{"formula": "MnSe₂", "sg": "Pa-3", "case": "FM spin arrangement", "xc": "PBE", "magnetic moment per atom [μ_B/atom]": 0.35, "observed": "MnSe2 (P-3m1): saturation moment per atom 1.3 μB (monolayer, film, approximate, MBE-grown on GaSe-seeded GaAs)"}
{"formula": "WPb2", "sg": "P6222", "xc": "PBE", "electronic DOS in a window of about ±0.2 eV centered on the Fermi energy [states/eV per atom]": 0.560}
{"formula": "IrNb₂ZrSi₄", "sg": "Pm", "xc": "MS2", "remark": "doubtful: it includes the strain energy of another functional's geometry", "formation energy per atom [eV atom⁻¹]": -0.44}
{"formula": "WTa₂N₃", "sg": "P3", "xc": "PW91", "electronic DOS in a window of about ±0.4 eV centered on the Fermi energy [states/eV per atom]": 0.392}
{"formula": "Ti₁₁MgSi₈", "sg": "P4/m", "case": "under biaxial strain of -1.6% in the (001) plane", "xc": "LDA", "theoretical bandgap energy [eV]": 0.00}
{"formula": "NiCoRuSi₆", "sg": "P3m1", "case": "+1.5% (0001) biaxial strain, out-of-plane dimension fixed", "xc": "PBEsol", "electronic DOS in a window of about ±0.2 eV centered on the Fermi energy [states/eV per atom]": 0.346}
{"formula": "AgKO", "sg": "I4/mmm", "xc": "PBEsol", "remark": "doubtful", "reciprocal of the direction-averaged inverse hole effective mass [mₑ]": 2.982}
{"formula": "VNb₃TaN₅", "sg": "R3m", "case": "under 2 GPa", "xc": "r2SCAN", "cell parameter a [angstrom]": 3.077, "lattice parameter c [angstrom]": 37.60, "density [g/cm3]": 9.383, "average nearest-neighbor distance ⟨dNN⟩ [angstrom]": 2.153, "distance from nitrogen to the closest atom in its first coordination shell [angstrom]": 2.064, "distance from N to its farthest first-shell neighbor [angstrom]": 2.231}
{"formula": "TaSi₄C₅", "sg": "P3m1", "xc": "PBEsol", "electronic DOS in a window of about ±0.2 eV centered on the Fermi energy [states/eV per atom]": 0.280}
{"formula": "wurtzite CdTe", "sg": "P63mc", "xc": "Stillinger-Weber (force field)", "G_Hill [GPa]": 19.94, "polycrystalline Young's modulus (Hill) [GPa]": 51.75, "elastic stiffness constant C11 [GPa]": 70.51, "elastic stiffness constant C12 [GPa]": 30.30, "elastic stiffness constant C13 [GPa]": 26.89, "elastic stiffness constant C33 [GPa]": 74.06, "observed": "CdTe (F-43m): shear modulus 13.9 GPa (polycrystal), Young's modulus 37.3 GPa"}
{"formula": "Li₃InO₂", "sg": "Cmme", "xc": "LDA", "remark": "doubtful: it relaxed to a cell whose proportions differ from the given one's by over 8%", "volume [Å3/atom]": 13.4}
{"formula": "Ga2B2N3P", "sg": "P3m1", "xc": "r2SCAN+rVV10", "electronic DOS in a window of about ±0.2 eV centered on the Fermi energy [states/eV per atom]": 0.211}
{"formula": "Sc₂GeSiO₇", "sg": "Cm", "case": "under biaxial strain of -3% in the (001) plane", "xc": "PBE", "theoretical minimum vertical band gap [eV]": 4.741}
{"formula": "cuprite (Cu₂O)", "case": "strained +3% in shear between [001] and [110]", "xc": "PBE", "electron band mass [mₑ]": 0.94, "observed": "unstrained Cu2O (Pn-3m): electron mass 0.96 m_e"}
{"formula": "TaNb4N5", "sg": "R-3m", "case": "at 6 GPa", "xc": "PBE", "cell parameter a [angstrom]": 3.112, "lattice parameter c [angstrom]": 37.91, "density [g/cm3]": 9.757, "average nearest-neighbor distance ⟨dNN⟩ [angstrom]": 2.188, "distance from tantalum to the closest atom in its first coordination shell [angstrom]": 2.175, "distance from Ta to its farthest first-shell neighbor [angstrom]": 2.175}
{"formula": "SnCuAg₂", "sg": "Pmm2", "xc": "r2SCAN+rVV10", "remark": "doubtful: it includes the strain energy of another functional's geometry", "formation energy per atom [eV atom⁻¹]": 0.07}
{"formula": "Al₂InP₃", "sg": "P3m1", "case": "in the unit cell of InAl₂As₃", "xc": "PET-MAD-S 1.6 (machine-learned potential)", "bulk modulus K [GPa]": 50}
{"formula": "PdPtV₆", "sg": "P4/mmm", "case": "+1% (001) biaxial strain, out-of-plane dimension fixed", "xc": "PBE", "electronic DOS in a window of about ±0.2 eV centered on the Fermi energy [states/eV per atom]": 1.346, "E(ε) − E(0) [meV/atom]": 3.570, "⟨σ∥⟩ (tension positive) [GPa]": 4.173}
{"formula": "Li2VCrO4", "sg": "C2/m", "xc": "LDA", "magnetic moment per atom [μ_B/atom]": 0.00}
{"formula": "rutile NbO₂", "case": "under 2 GPa", "xc": "revPBE", "electronic DOS in a window of about ±0.2 eV centered on the Fermi energy [states/eV per atom]": 0.521}
{"formula": "Sn₂S₃Te", "sg": "P3m1", "case": "under biaxial strain of -2.4% in the (0001) plane", "xc": "PBE+D3(BJ)", "volume [Å3/atom]": 23.9}
{"formula": "La2ScAlO6", "sg": "P4/mmm", "xc": "HSE03", "theoretical bandgap energy [eV]": 4.08}
{"formula": "Si7C", "sg": "P3m1", "case": "-0.8% uniaxial strain along [11-20]", "xc": "PBE", "avg. transverse strain εT [%]": 0.180}
{"formula": "HgPSe3", "sg": "C2/m", "case": "-1% biaxial strain in the (001) plane", "xc": "optB88-vdW", "theoretical bandgap energy [eV]": 0.28}